Simulation summary

trigonal ScIn2N3 [P-3m1]
functional: HSE06
calculated smallest direct gap: 2.242 eV
hole effective mass (harmonic mean over directions): 0.410 m_e

(11-20) rhombohedral Pb3Sn2STe4 surface [R3m], slab thickness = 6.7 Å
functional: LDA
calculated smallest direct gap: 0.570 eV

(010) monoclinic In4AlN5 surface [Cm], slab thickness = 3.4 Å
functional: HISS
remark: doubtful: the cells may differ in a second way, such as a distortion that only some of them made, so their differences needn't come from the stated change
calculated smallest direct gap: 2.542 eV

(110) tetragonal CdSn3Te4 surface [P4/mmm], slab thickness = 12.4 Å
functional: HISS
remark: doubtful
calculated smallest direct gap: 0.830 eV
observed: CdSn3Te4 (rock salt, Fm-3m): optical gap = 0.8 eV (film, direct, optical transmittance)

(11-20) trigonal Rb2LiAlF6 surface [P-3m1], slab thickness = 5.9 Å
functional: HSE06
calculated smallest direct gap: 7.443 eV

LuBiO2 [R-3m], (11-20) surface, 6.8 Å film
functional: HSE06
remark: doubtful
calculated smallest direct gap: 0.509 eV

monoclinic CdSbP [C2]
functional: LDA
calculated smallest direct gap: 0.605 eV

(100) tetragonal Fr4OCl2 surface [I4/mmm], slab thickness = 5.8 Å
functional: HISS
calculated smallest direct gap: 2.259 eV

monoclinic TlCuTiTe3 [P2_1/m]
functional: HSE06
calculated smallest direct gap: 0.627 eV

Ca2NH [R-3m]
functional: PBEsol
calculated smallest direct gap: 1.956 eV

cubic yttrium hypocarbide (Y2C) [Fd-3m], (001) face, slab thickness = 5.1 Å
functional: MS0
remark: doubtful: the gap is so narrow that the bands may be crossed or inverted
calculated smallest direct gap: 0.163 eV

monoclinic Pb5S2I6 [C2/m], 2D form, 2L
functional: HSE06
calculated smallest direct gap: 2.681 eV
hole effective mass (harmonic mean over directions): 0.818 m_e
observed: bulk Pb5S2I6 (C2/m): optical gap = 2.0 eV (approximate value, reflection spectra)

α-tin(II) oxide [P4/nmm], 2D form, 1L
functional: rev-vdW-DF2
calculated smallest direct gap: 3.118 eV
observed: bulk SnO (P4/nmm): smallest direct gap = 2.27 eV

(10-10) trigonal MgCd2Se3 surface [P-3m1], slab thickness = 3.4 Å
functional: HSEsol
calculated smallest direct gap: 1.650 eV

(10-10) β-strontium carbodiimide surface [R-3m], slab thickness = 4.6 Å
functional: HISS
calculated smallest direct gap: 3.534 eV

AsSeCl [P21/m], sheet, 1 layer
functional: evGW0@r2SCAN
calculated smallest direct gap: 2.883 eV